Crystal & System & Method & Remark & Result \\
\hline
an O vacancy with added H near the interface of SiO2 on Si(001) & 1.1 Å into the amorphous SiO2 from interface 1 & TASK & one site in one model; one charge is only metastable; the passivant doesn't stay bonded at the defect; the same calculation in HSE06 missed its lab check & transition level above valence band of Si (+3/+1) -2.01 eV \\
interstitial H near the interfaces of the Si(110)/SiO$_2$/HfO$_2$ stack & 1.2 Å into the Si from interface 1, the upper (110) face of Si against SiO2, bonded to 1 O at charge +1, bonded to 1 Si at charge -1 & HSE06 & one site in one model; its depth differs with its charge; this method missed its lab check & transition level above valence band of Si (+1/-1) 0.85 eV; transition level below conduction band of Si (+1/-1) 0.28 eV; transition level above valence band of amorphous SiO2 (+1/-1) 4.39 eV; transition level below conduction band of amorphous SiO2 (+1/-1) 3.08 eV; transition level above valence band of amorphous HfO2 (+1/-1) 3.70 eV; transition level below conduction band of amorphous HfO2 (+1/-1) 1.85 eV \\